{"formula": "amorphous HfO2 with 6.7 OH per nm²", "case": "reaction [C4H9S]* + Hf(NMe2)4 → NMe2* + [C4H9S]Hf(NMe2)3 (Hf(NMe2)4 = tetrakis(dimethylamido)hafnium) at a full inhibitor layer of butanethiol (bound by BuSH + OH* → C4H9S* + H2O; 3.3 per nm²), 1.19 nm² cell", "xc": "rev-vdW-DF2//r²SCAN+rVV10", "remark": "not checked against measurements; one patch of a glass that a learned potential made", "E(adsorbed products) − E(separated reactants) [eV]": -0.13, "net reaction energy with reactants and products at infinite separation [eV]": 0.09}
{"formula": "TiN(111), with a full layer of O in the places of the next N, and H on one O in three", "case": "O atom (in HO2; bonded to O, and to Ti of the surface) of reacted O2 (turned into HO2 (with H from the slab, on Ti)), coverage 1.08 per nm²", "xc": "r²SCAN ΔSCF on r²SCAN+rVV10 geometries", "remark": "its lab check passed, but had no case like this; an idealized termination; other products may be lower", "Fermi-referenced O 1s XPS binding energy calibrated to a single measured peak [eV]": 531.79}
{"formula": "CHCHCCHCO on Cu(111)", "xc": "rev-vdW-DF2", "Bader net charge Q_ads [e]": -1.18, "ΔΦ_ads at an area of 0.9 nm² per adsorbate [eV]": -0.26, "top harmonic vibrational frequency of the adsorbed species [cm-1]": 2972}
{"formula": "m-Hf₀.₅Zr₀.₅O₂ (1̄01) slab in vacuum (P21/c, 8 cation layers)", "case": "Hf and Zr in alternate planes, with 2 H2O taken up on each face per 35 Å² cell", "xc": "r²SCAN+rVV10", "remark": "not checked against measurements; sensitive to the arrangement of H; the k-mesh can miss a band edge", "average bulk-based EA of the two surfaces [eV]": 2.33}
{"formula": "clean Rh(111) surface", "case": "surface Rh atom (bonded to 9 Rh, and to O of the adsorbate; 0.1 Å above the adsorbate-free surface's top heavy atom) beside intact adsorbed EtOH, coverage 1.01 per nm²", "xc": "r²SCAN ΔSCF on r²SCAN+rVV10 geometries", "Fermi-referenced Rh 3d5/2 XPS binding energy calibrated to a single measured peak [eV]": 307.02, "Rh 3d5/2 core-level shift with respect to the substrate line [eV]": -0.20, "initial-state contribution to the Rh 3d5/2 core-level shift relative to the substrate peak [eV]": -0.33, "ΔBE_final(Rh 3d5/2) vs. substrate peak [eV]": 0.13}
{"formula": "the hcp Ru(0001) / 3 atomic planes of O-terminated rutile RuO2(100) / hcp Ru(0001) junction", "case": "listed from the bottom up, matched at 12:5:12 surface cells, strained by up to 3%, close-packed rows parallel", "xc": "r²SCAN", "remark": "this method missed its lab check; an idealized interface; a layer is distorted or partly rebuilt; a lower structure may exist", "work of adhesion per unit area of the upper Ru to the RuO₂ [J/m²]": 4.45}
{"formula": "CH₃CH(CH)NCHCH* on NiSi(010) (Ni/Si termination, cell with b < a < c)", "xc": "RPBE//rev-vdW-DF2", "remark": "the same calculation in rev-vdW-DF2 missed its lab check", "E_f [CH₄(g)/NH₃(g)/H₂(g) reference] [eV]": 6.17}
{"formula": "aqueous reaction HF + H14N6Si4 (SMILES N[Si]1(N)N[SiH2]N[SiH2]N[SiH2]N1) → SiF(NH2)2(NHSiH2NHSiH2NHSiH2NH2)", "case": "undissociated molecules at 1 mol/L in pure water, no explicit solvent", "xc": "ωB97M-V/SMD//B3LYP-D4", "remark": "checked against only a few measurements; the continuum hydrates HF too weakly", "Gibbs free energy of reaction at 25 °C [kJ/mol]": -56.2, "ΔE_rxn (electronic) [kJ/mol]": -95.2}
{"formula": "an extra Al atom in amorphous HfSiO4", "case": "mean over cells' lowest sites", "xc": "HSE06 on r²SCAN geometries", "remark": "not checked against measurements; a learned potential made the glass; a charge between them is left out, as it didn't stay on the guest", "(3+/+) CTL above the VBM [eV]": 4.17}
{"formula": "Ru", "sg": "P63/mmc", "case": "free-standing 3.05 nm thick (10-10) film, 26 atomic layers, both faces Ru-terminated and cut 0.78 Å above the next layer, 300 K, current along [1-210], by projection on atomic spheres", "xc": "r²SCAN", "remark": "magnetic here, unlike the bulk, perhaps spuriously; functionals differ widely on its moments", "proportion of the total ballistic conductance G_bal in atomic plane 25, counting from the top [%]": 4.9, "proportion of the total ballistic conductance G_bal in atomic plane 26, counting from the top [%]": 5.2}
{"formula": "Cl on O's site in amorphous In-Ga-Zn oxide (In:Ga:Zn = 5:1:6)", "case": "at an O site originally bonded to Ga at 1.84 Å, In at 2.06 Å, In at 2.16 Å, Fermi level at the conduction band minimum, against ½Cl2 and ½O2", "xc": "r²SCAN", "remark": "a learned potential made the glass; not checked against measurements; one site in one model; the ion has left its site, so it's more like an interstitial near a neutral vacancy", "formation energy in charge state -1 [eV]": 3.10}
{"formula": "amorphous In-Ga-Zn oxide (In:Ga:Zn = 2:1:1)", "case": "In atom (bonded to 6 O; 3.69 Å from the defect) at interstitial H (charge -1; as H on metal; nearest metals Ga at 1.6 Å, In at 2.1 Å, Ga at 2.9 Å, Ga at 3.3 Å and Ga at 3.7 Å)", "xc": "r²SCAN", "remark": "not checked against measurements; a learned potential made the glass; usually not the lowest form at this charge; includes a lasting rearrangement of the glass; without the cell's charged background, about 0.2 eV higher per unit of positive charge; with the core hole its sign may differ", "initial-state In 1s binding energy relative to the average for indium in the defect-free film [eV]": -0.10, "ΔE_B(In 1s, initial state) with respect to the same site in the defect-free cell [eV]": -0.03}
{"formula": "Mn at the coincidence interface of Cu(111) with C-terminated 3C-SiC(-1-1-1)", "case": "one solute atom per 0.72 nm², matched at 13:9 surface cells, rotated by 13.9°, SiC strained by -1.4% and -1.4%", "xc": "GGA-PBEsol", "remark": "not checked against measurements; an idealized interface, with no sites tried inside the SiC", "segregation energy at the most stable site, relative to a substitutional site in bulk Cu (negative = favorable segregation) [eV]": -0.68}
{"formula": "amorphous indium gallium oxide with an atomic In:Ga ratio of 3:1", "case": "Ga atom (bonded to 5 O; to 4 O without the defect; 3.53 Å from the defect) at an O vacancy holding one H (charge +1; as H on metal; the missing O was bonded to 3 In and 1 Ga; nearest metals In at 2.0 Å, In at 2.2 Å, In at 2.3 Å, Ga at 2.9 Å and In at 3.7 Å)", "xc": "HSE06 on r²SCAN geometries", "remark": "such values missed their lab check; a learned potential made the glass", "⁷¹Ga NMR quadrupolar coupling parameter C_Q [MHz]": -32.5}
{"formula": "HfO2/SiO2 on Si(001) (model 2)", "case": "O atom (bonded to 2 Si at 1.64 to 1.65 Å with an angle of 133°; 2.6 Å into the amorphous SiO2 from the Si/SiO2 interface at the channel's upper face) in a stack", "xc": "HSE06 ΔSCF", "remark": "atoms' shifts narrowly missed their lab check; one small model of the interface", "O 1s XPS chemical shift referenced to the mean line in the interior of the amorphous SiO₂ above the channel [eV]": -0.23}
{"formula": "amorphous Ga-Zn oxide (Ga:Zn = 1:5)", "case": "H atom (neighbours Zn at 1.66 Å (which has 3 O), Zn at 1.74 Å (3 O), Zn at 2.12 Å (3 O); nearest O at 2.80 and 2.83 Å) at an O vacancy holding one H (charge +1; as H on metal; the missing O was bonded to 1 Ga and 3 Zn; nearest metals Zn at 1.5 Å, Zn at 2.1 Å, Zn at 2.1 Å, Ga at 2.4 Å and Zn at 3.4 Å)", "xc": "HSE06 on r²SCAN geometries", "remark": "such values missed their lab check, which had only other elements; a learned potential made the glass; the sign means little, as η is near 1", "²H quadrupolar coupling constant (C_Q) [MHz]": -0.047, "asymmetry parameter η of the electric field gradient tensor": 0.90}
{"formula": "clean amorphous InGaZnO₄ surface", "case": "C atom (in C5H5Mg; bonded to H and 2 C) of reacted MgCp2 (split into C5H5Mg (on O and Zn) and C5H5 (on In)), coverage 0.86 per nm²", "xc": "PBEsol ΔSCF on r²SCAN+rVV10 geometries", "remark": "its lab check passed, but had no case like this; one small patch, and a learned potential made the glass; other products may be lower", "C 1s core-electron binding energy (CEBE) from the adsorbate-free substrate's vacuum level on a scale anchored to one measured line [eV]": 289.90}
{"formula": "gas-phase reaction Zn(OEt)2 + NH3 → Zn(NH2)(OEt) + EtOH", "xc": "transition-state theory on ωB97M(2)//PBE0-D3(BJ)", "remark": "not checked against measurements; the saddle lies below the separated products; the reactants first form a complex; the barrier from the reactants' complex may be much higher", "common logarithm of the pseudo-unimolecular rate constant in s⁻¹ at 200 °C with the co-reactant at 100 Pa": 2.4, "common logarithm of the pseudo-unimolecular rate constant in s⁻¹ at 300 °C with the co-reactant at 100 Pa": 2.4, "common logarithm of the pseudo-unimolecular rate constant in s⁻¹ at 400 °C with the co-reactant at 100 Pa": 2.4}
{"formula": "OH⁻-induced splitting of the Si–N bond of the water-solvated silicon nitride cluster Si(NH₂)₃-NHSi(NH₂)₃", "case": "3 further explicit waters, etchant at 1 mol/L, associative path", "xc": "ωB97M-V/SMD//B3LYP-D4", "remark": "this method missed its lab check; ωB97M-V's Si-N barriers are far below those from measured etch rates", "gas-phase electronic energy component of the Gibbs free energy of activation at 25 °C [kJ/mol]": -38.1, "continuum solvation correction ΔΔG_solv to the free-energy barrier at 25 °C [kJ/mol]": 24.9, "zero-point vibrational energy (ZPVE) contribution to the Gibbs energy of activation at 25 °C [kJ/mol]": 21.7, "thermal enthalpy contribution to ΔG‡ at 25 °C [kJ/mol]": -8.2, "activation entropy term −TΔS‡ at 25 °C [kJ/mol]": 71.9}
{"formula": "amorphous indium zinc oxide with an atomic In:Zn ratio of 2:1", "case": "O atom (bonded to 2 In and 2 Zn; 3.70 Å from the defect) at interstitial H (charge -1; as a hydroxyl; nearest metals Zn at 2.3 Å, Zn at 2.5 Å, In at 2.7 Å, In at 2.9 Å and In at 2.9 Å)", "xc": "HSE06 on r²SCAN geometries", "remark": "such values missed their lab check; a learned potential made the glass; it may ionize in a larger cell; metals trap two of the electrons, and in HSE06 such forms are almost never as stable as charge +1; includes a lasting rearrangement of the glass", "¹⁷O quadrupolar coupling constant C_Q [MHz]": 2.04}
{"formula": "hexagonal La₂O₃", "case": "fluorine-aluminum pair (FO–AlLa), in its lowest form at each charge", "xc": "r²SCAN", "remark": "the supercell may bias an open shell's anisotropy; unreliable, as a carrier is only weakly bound; not checked against measurements", "strain derivative of the formation energy in charge state 0 under tensile biaxial strain in the (001) plane [meV/%]": 159, "strain sensitivity of the defect formation energy under [100] uniaxial tensile stress, signed minimum over orientations (q = 0) [meV/%]": 7, "strain derivative of the defect formation energy for uniaxial stress along [100] (tensile strain positive), charge state 0, maximum over defect orientations [meV/%]": 50}
{"formula": "titanium carbide (TiC)", "sg": "No. 225", "case": "manganese impurity atoms dissolved, rich limits set by the pure elements or spontaneous vacancies, ignoring other compounds", "xc": "RPBE on r²SCAN geometries", "remark": "the same calculation in r2SCAN missed its lab check; this route is in doubt", "equilibrium activation energy for diffusion by the C vacancy mechanism, relative to its most stable site (Ti-rich limit) [eV]": 4.53, "C-rich equilibrium activation enthalpy of diffusion via V_C, with its most stable site as the zero of energy [eV]": 6.03}
{"formula": "H transfer to the surface, AlH₂(N(CH₃)₃)* → AlH(N(CH₃)₃)* + H*, on Al/Ni-terminated NiAl(110)", "xc": "r²SCAN+rVV10//rev-vdW-DF2", "remark": "the same calculation in rev-vdW-DF2 missed its lab check", "reaction barrier measured from the adsorbed reactant [eV]": 0.15}
{"formula": "thermal atomic layer deposition of Mo on Mo(110) from Mo(C₆H₆)₂ and O₂, with Mo(C₆H₆)₂ dosed first", "case": "doses: 10 Pa for 2 s then 100 Pa for 10 s, with 5 s purges", "xc": "a mean-field microkinetic model on RPBE//rev-vdW-DF2 (worse than guessing on published processes)", "remark": "this model missed its lab check; the model has no sink for the precursor's carbon, so any that stays limits growth; saturation is unsure, as dense layers rebuild the surface; no growth of Mo, with solid Mo4O11 favoured; that may be false, as this functional puts deposition too far uphill; the lack of growth may be false, as a ligand can't leave in the model", "net growth per cycle of molybdenum at a deposition temperature of 100 °C [atoms/nm²]": 0.00}